Simulation summary

r²SCAN run on Fr2GeAs2 (Ibam) finished: calculated bandgap = 1.00 eV
HSE run on LuHOSe (1 0 0) surface (P2_1/m), 5.1 Å thick film finished: calculated bandgap = 3.50 eV